ScAg3 (100) (space group I4/mmm)
functional: DFT-r2SCAN
surface formation energy: 1.22 J/m2

MnInAlS4 (space group I-4)
functional: DFT-r2SCAN
incompressibility: 39 GPa

Mn3Co3Ge2As (space group P-62m), (10-11) surface
functional: DFT-r2SCAN
E_vac − E_F: 4.37 eV

Dy2MgGe2 (space group P4/mbm)
functional: DFT-r2SCAN
formation energy per atom: -0.88 eV per atom